Calculated properties

With the Boltzmann equation for a metal (on r2SCAN's electron-phonon coupling, with PBEsol's spin-orbit correction), we obtain for GaPtCa in Pnma a mean free path of electrons at 300 K in r2SCAN, with any correction for spin-orbit coupling of 4.8 nm, a phonon-limited resistivity at 300 K in r2SCAN, with any correction for spin-orbit coupling of 42.26 μΩ cm, a resistivity at 300 K of a square wire 8 nm wide in r2SCAN, with any correction for spin-orbit coupling of 37.9 μΩ cm, a Drude lifetime of the electrons at 300 K in r2SCAN, with any correction for spin-orbit coupling of 8.7 fs, a ratio of the highest to the lowest resistivity by direction of 3.01 and a phonon-limited resistivity at 300 K along the best direction of 27.25 μΩ cm. Calculations on the (011) Er2Na2B2TeO10 surface in P21/c with DFT-r2SCAN yield a surface energy of 1.0 J/m2. Calculations on Fe6CoSi in P4/mmm with r2SCAN, for the best-conducting or the mean polarisation (remark: above a zero of ε1 at 1.86 eV that is too damped to count) yield an energy of the lowest plasmon for the best-conducting or the mean polarisation of 17.64 eV. Calculations on RbSb5S8 in Cm with an optimally tuned hybrid with spin-orbit coupling yield a calculated band gap of 1.5 eV.